BiSr3As3 [No. 198] was studied in HSE06 hybrid DFT, where its calculated band gap equals 1.49 eV.
Within r2SCANh, Cd8Cu16GeSi8Te7S24 [No. 8] is found to have a calculated band gap of 0.76 eV.
Within r2SCAN meta-GGA, Ti3HfC2S3 [No. 160] is found to have a calculated band gap of 0.00 eV.
Ni2MgO3 [No. 160] was studied in r2SCAN+U, where its calculated band gap equals 3.58 eV.